{"compound": "tetradymite Bi2Te2S", "system": "I(Te), 1 in 14", "method": "r2SCAN+D3(BJ)", "substitution energy [eV]": 0.10}